Compound, Space group, Theory, Eem(Mn²⁺) from r²SCAN+U [eV]
ordered MgSe₀.₇₅S₀.₂₅, "R3m, rhombohedral", "r2SCAN+U, scaled to measurement", 2.38
MgCd₂Se₂S, "Cmc2₁, orthorhombic", "r2SCAN+U, scaled to measurement", 2.24
Ca₂Al₂O₅ (dicalcium aluminate), "Ima2, orthorhombic", "r2SCAN+U, scaled to measurement", 1.92
Ca₆SiO₈, "Fm3̄m, cubic", "r2SCAN+U, scaled to measurement", 1.86
MgGa₂SiN₄, "Pmn2₁, orthorhombic", "r2SCAN+U, scaled to measurement", 2.20
Mg₂Ga₂S₅, "P3̄m1, trigonal", "r2SCAN+U, scaled to measurement", 1.62
CaBiS₂I, "C2/m, monoclinic", "r2SCAN+U, scaled to measurement", 2.02
Ca₃Ga₃NbSi₂O₁₄ (CNGS), "P321, trigonal", "r2SCAN+U, scaled to measurement", 2.06
post-perovskite sodium magnesium fluoride, -, "r2SCAN+U, scaled to measurement", 1.96
α-magnesium orthogermanate, -, "r2SCAN+U, scaled to measurement", 1.89
ZnSO₄ (zinc sulphate), "I4̄, tetragonal", "r2SCAN+U, scaled to measurement", 2.35
Mg2HfO4, C2/m, "r2SCAN+U, scaled to measurement", 1.73
Cs₂ZnF₄, "I4/mmm, tetragonal", "r2SCAN+U, scaled to measurement", 2.03
ZnAlON, "Pna2₁, orthorhombic", "r2SCAN+U, scaled to measurement", 2.09
rock-salt MgS, Fm-3m, "r2SCAN+U, scaled to measurement", 1.83
ZnBe₂S₃, "Fdd2, orthorhombic", "r2SCAN+U, scaled to measurement", 2.08